DFT results

At the r²SCAN level, LiPt2Al4 [R-3m] shows an average surface energy of the equilibrium crystal shape of 1.33 J/m2, a fractional area of the dominant set of symmetry-equivalent faces on the Wulff polyhedron of 36 %, a flatness of the minimum-surface-energy crystal shape of 1.16, a degree of elongation of the equilibrium particle shape of 1, a Wadell sphericity of the Wulff polyhedron of 0.92 and a formation energy at a particle size of 5 nm of -0.778 eV/atom.
At the r²SCAN level, KIr3O6 (potassium iridium oxide) [P-31m, no. 162] shows an average surface energy of the equilibrium crystal shape of 0.60 J/m2, a fractional area of the dominant set of symmetry-equivalent faces on the Wulff polyhedron of 50 %, a flatness of the minimum-surface-energy crystal shape of 3.03, a degree of elongation of the equilibrium particle shape of 1 and a formation energy at a particle size of 5 nm of -0.835 eV/atom.